Computed values

crystal & symmetry & case & theory & cell volume per atom [Å³ per atom] \\
\hline
HfTi3O8 & P2/m & -1.5% biaxial strain in the (001) plane & DFT-PBE & 11.0 \\
La₅YO₉ & P3m1 & (11-20)-plane biaxial strain: -1.5% & MACE-MPA-0 (machine-learned potential) & 15.9 \\
TiGe₃O₈ & Immm & - & DFT-r2SCAN & 9.6 \\
cubic K2SnBr6 & Fm-3m & - & vdW-DF-cx & 32.6 \\